First-principles data

Formula  Space group  Method  Result
B7NSb6  I-4m2  DFT (r2SCAN)  mean atomic volume 16.3 Å^3/atom
Ba2Au4ZnGaIn2  C222  DFT (LDA)  N(E) within ~0.4 eV of EF 0.550 states/eV per atom